Calculated properties

| compound | case | theory | remark | log10 of the first-order rate constant for reaction of the adsorbed species, in s⁻¹, at 250 °C |
|---|---|---|---|---|
| a-SiO$_2$ (4.1 OH/nm²) | reaction [C5H13O2Si]* + Mo(cht)(CO)3 → [C5H13O2Si]Mo(cht)(CO)2* + CO (Mo(cht)(CO)3 = tricarbonyl(cycloheptatriene)molybdenum) at a full inhibitor layer of trimethoxy(propyl)silane (bound by Si(nPr)(OMe)3 + H* → SiC5H13O2* + CH4O; 2.8 per nm²), less one molecule per cell,, surface cell area 1.45 nm², p = 10 Pa | transition-state theory on optB88-vdW//r2SCAN+rVV10 | not checked against measurements; from a constrained structure, not a true saddle; one patch of a glass that a learned potential made; the constraint may raise the top; the slab has a lower form; with estimated vibrations | -8.0 |